Computed values

[transition-state theory on r2SCAN+rVV10 (no better than guessing on published processes)] bare TiN(100) vs. amorphous SiO2 (4.1 OH nm⁻²), initial uptake of bis(ethylbenzene)molybdenum after the inhibitor butanal (100 Pa; a layer with a one-molecule gap in each cell wherever it stays), 10 Pa precursor partial pressure (remark: this method missed its lab check on sticking probabilities; first steps on ideal surfaces, not a film's selectivity; one patch of a glass that a learned potential made; the limits are for a further step that takes 1 s or no time; the slab has a lower form; this approach missed its lab check on selectivity; uptake on SiO2 is rough; uptake on TiN(100) is rough): lower limit of log10 of the uptake rate on TiN(100) over that on SiO2 (150 °C) = -11.9, lower limit of log10 of the uptake rate on TiN(100) over that on SiO2 (250 °C) = -9.0, lower limit of log10 of the uptake rate on TiN(100) over that on SiO2 (350 °C) = -7.1, upper limit of log10 of the uptake rate on TiN(100) over that on SiO2 (150 °C) = -10.4, upper limit of log10 of the uptake rate on TiN(100) over that on SiO2 (250 °C) = -5.2, upper limit of log10 of the uptake rate on TiN(100) over that on SiO2 (350 °C) = -1.6